First-principles data

Formula  Symmetry  Case  Theory  Remark  Effective mass of electrons [m_e]
LiScAs2O7  C2  +1.2% uniaxial strain along [100]  DFT (PBE)  -  0.58
tetragonal strontium aluminum tantalate  P4/mmm  ε_biax = -2% in the (001) plane  DFT (PBEsol)  doubtful  0.38
monoclinic lead tin titanium oxide Pb3Sn2TiO9  Pm  biaxially strained by +1.6% in the (001) plane, cell otherwise fixed  AM05  -  0.43
tetragonal magnesium titanate  P4mm  -  DFT (PBE)  doubtful  1.06
Zr2HfTiO8  P1  -  TPSS  -  2.68
tin zinc selenide SnZnSe2  -  atomically thin sheet  DFT (PBE)  doubtful  0.17
orthorhombic SnSiO4  Pmma  -  GLLB-SC  -  0.62
tetragonal strontium magnesium titanium oxide SrMgTi2O6  I4mm  -  PBEsol+U  doubtful  1.03
ZnHfSi2O7  C2  -  mBJ  -  0.68
monoclinic SiGe5N8  Pm  under uniaxial strain of -0.75% in the [001] direction  DFT (PBEsol)  -  0.29
rhombohedral Cd5STe4  R3m  -  DFT-LDA  doubtful: the gap is so narrow that the bands may be inverted  0.05
HfNF  F-43m  -  vdW-DF-C09  -  1.08
NaH6TeO6F  R3  -1.6% uniaxial strain along [0001]  DFT (PBEsol)  -  0.72
cubic Na3SI  Pm-3m  -  PBE+D3(BJ)  -  0.28
hexagonal hafnium silicate  P63mc  -  AM05  -  0.56
rhombohedral scandium indium nitride Sc3InN4  R-3m  ε_biax = -2% in the (0001) plane  LAK  -  0.45